Formula; Space group; Case; Theory; Remark; Result
HgCdTe2; P21/c; -; GAM; -; harmonic mean of the directional hole effective masses 0.273 m_0
Sn7Ti10; P-31m; (11-20) facet, t_film = 8.1 Å; r2SCAN meta-GGA; -; "mean NN distance 2.741 angstrom; geometric slab thickness excluding atomic radii 7.523 angstrom; shortest interatomic distance 2.679 angstrom"
Na5NpO6; C2/m; Cl substituting for O (site 1 of 2), 1 in 18; GGA-PBEsol; doubtful; substitution energy 0.74 eV
VInSe2; P-6m2; (11-20) facet, t_film = 6.6 Å; HISS; -; density of states within about 0.2 eV of the Fermi energy 0.223 states/eV per atom
V2Pd9Bi; P4/mmm; neutral Bi-on-V antisite, 24-atom cell, from the pure elements; GGA-PBEsol; -; E_form 0.44 eV
BiZnBa2Sb; Cmc21; -; PET-OMat-S (machine-learned potential); -; bulk modulus K 29 GPa
RhLiRbF6; P312; -; r2SCAN meta-GGA; -; maximum local spin moment 0.657 Bohr magnetons
MgBa2AsSb; -; (100)-cut slab, thickness: approx. 10 Å, indexing: ordered cell; HSE12s; -; ionization potential 3.75 eV